{"compound": "initially bare Ir(100), after adsorbing 13.6 S per nm²", "system": "1.18 nm² cell", "method": "r2SCAN+rVV10", "remark": "a rebuilt layer, which a real surface needn't reach; from a provisional projection", "average ICOHP of the intact Ir–Ir back bonds before surface modification, for a lifted surface Ir that binds 4 added S [eV]": -1.69, "modified-surface mean ICOHP for the intact backbonds to Ir at a lifted surface Ir atom that binds 4 of the introduced S atoms [eV]": -1.03}